First-principles data

r²SCAN on HSE06 geometries gives the sulfur-vacancy pair (S_N–V_N) in zincblende BN (charge +1, spin 1/2, about Cs symmetry, nucleus: N with 4 B at 1.55 to 1.58 Å, 3.14 Å from the atom with the most spin, mean of 2 alike) (remark: a lower, rearranged state exists; in a test radical the isotropic part was over 25% off the all-electron value) an a_iso(¹⁴N) of 11.9 MHz and a ¹⁴N anisotropic hyperfine constant b (A∥ = a + 2b) of 1.01 MHz.